[vdW-DF-cx] TlAs (P4/nmm): mean atomic volume = 24.3 Å3/atom
[GGA-PBEsol] V3WZr2 (R-3m), on the lattice of Zr2WMo3: (ρλ)_c = 7.190 10⁻¹⁶ Ω m²
[PET-OMat-S (machine-learned potential)] InAu2Y3 (P4/mmm), +2% biaxial strain in the (100) plane: E_strained − E_unstrained = 5.971 meV atom⁻¹, average in-plane normal stress (+ tensile, − compressive) = 1.943 GPa
[r²SCAN+rVV10] AlInO3 (R3m), +1.5% uniaxial strain along [11-20], other dimensions held: E_strained − E_unstrained = 2.193 meV atom⁻¹, stress along the uniaxial loading direction (positive for tension) = 4.697 GPa
[r²SCAN] GaSc2N3 (P3m1), on the lattice of In2GaN3: lowest optical phonon frequency at Γ (imaginary shown as negative) = 101.5 1/cm
[rev-vdW-DF2] GaAl2As2P (Cm): orientationally averaged effective hole mass (harmonic average) = 0.242 m_0
[r²SCAN+D4] Zn2MgK2Se4 (C2/m): CBM effective mass = 0.23 m_0
[LDA+U] PbCrF6 (R-3): net spin moment = 0.25 μB/atom